First-principles data

crystal & system & functional & result \\
\hline
transition state for the gas-phase silylation reaction Rh(CH$_{2}$CHCH$_{2}$)$_{3}$ + SiH$_{4}$ → Rh(CH$_{2}$CHCH$_{2}$)$_{2}$(SiH$_{3}$) + CH$_{3}$CHCH$_{2}$ & via the spin-singlet route & ωB97X-D3(BJ) & length of the forming H–C bond 1.75 Å; Mayer bond order (MBO) of the H–C bond being formed 0.28 \\
the product complex of the gas-phase protolysis Ru(C2H5)Cp(CO)2 + HCl → Ru(C2H5)Cl(CO)2 + CpH & singlet & ωB97X-D3(BJ) & d(H–C) for the bond formed by the reaction 1.10 Å; bond order (Mayer) of the H–C bond formed on going from reactants to products 0.91 \\
product complex of the gas-phase protolysis Rh(CH2CHCHCH2)Cp + N2H4 → Rh(CH2CHCHCH2)(NH2NH) + CpH & total electron spin 0 & ωB97X-D3(BJ) & d(H–C) for the bond formed by the reaction 1.10 Å; bond order (Mayer) of the H–C bond formed on going from reactants to products 0.91 \\
reactant complex of the gas-phase reaction Al(CH3)3 + cyclo[NHSiH2NHSiH2] → Al(cyclo[NSiH2NHSiH2])(CH3)2 + CH4 & singlet; second reactant: a molecular model of a silazane ring of two Si; surface modeled: silicon nitride & ωB97X-D3(BJ) & d(H–C) for the bond formed by the reaction 3.14 Å; bond order (Mayer) of the H–C bond formed on going from reactants to products 0.00 \\
the transition state of the gas-phase silylation Zn(C2H5)2 + SiH2Cl2 → Zn(SiHCl2)(C2H5) + C2H6 & singlet path & ωB97X-D3(BJ) & length of the forming H–C bond 1.44 Å; Mayer bond order (MBO) of the H–C bond being formed 0.32 \\
an intermediate of the gas-phase protolysis Pt(CH3)3Cp + HCl → Pt(CH3)2CpCl + CH4 & singlet, whose only reacting bonds are the old Pt-C and the new H-C & ωB97X-D3(BJ) & d(H–C) for the bond formed by the reaction 1.17 Å; bond order (Mayer) of the H–C bond formed on going from reactants to products 0.69 \\
product complex of the gas-phase reaction Hf(MeCp)2(CH3)2 + Si(OH)2(OSiH3)2 → Hf(OSi(OH)(OSiH3)2)(MeCp)(CH3)2 + MeCpH & singlet; second reactant: a molecular model of a geminal silanol; surface modeled: silica; MeCpH: 1-methylcyclopentadiene & ωB97X-D3(BJ) & d(H–C) for the bond formed by the reaction 1.10 Å; bond order (Mayer) of the H–C bond formed on going from reactants to products 0.89 \\
gas-phase reaction Al(CH3)3 + Si(NH2)4 → Al(NHSi(NH2)3)(CH3)2 + CH4 & second reactant: a molecular model of an amino group; surface modeled: silicon nitride & ωB97X-D3(BJ) & new H–C bond length in the second product 1.10 Å; second-product Mayer bond order for the newly created H–C bond 1.00 \\
transition state of the gas-phase protolysis Ru(CH3)Cp(CO)2 + N2H4 → Ru(NH2NH)Cp(CO)2 + CH4 & via the spin-singlet route & ωB97X-D3(BJ) & length of the forming H–C bond 1.43 Å; Mayer bond order (MBO) of the H–C bond being formed 0.43 \\
reactant complex of the gas-phase reaction Hf(CH3)2Cp2 + Si(OH)(CH3)(OSiH3)2 → Hf(OSi(CH3)(OSiH3)2)(CH3)Cp2 + CH4 & singlet; second reactant: a molecular model of a silanol beside a methyl; surface modeled: a low-k organosilicate & ωB97X-D3(BJ) & d(H–C) for the bond formed by the reaction 2.16 Å; bond order (Mayer) of the H–C bond formed on going from reactants to products 0.10 \\
the transition state of the gas-phase silylation Rh(CH2CHCH2)3 + SiHCl3 → Rh(CH2CHCH2)2(SiCl3) + CH3CHCH2 & singlet path & ωB97X-D3(BJ) & length of the forming H–C bond 1.72 Å; Mayer bond order (MBO) of the H–C bond being formed 0.23 \\
transition state for the gas-phase silylation reaction Al(C$_{2}$H$_{5}$)$_{3}$ + SiH$_{4}$ → Al(C$_{2}$H$_{5}$)$_{2}$(SiH$_{3}$) + C$_{2}$H$_{6}$ & via the spin-singlet route & ωB97X-D3(BJ) & length of the forming H–C bond 1.52 Å; Mayer bond order (MBO) of the H–C bond being formed 0.28 \\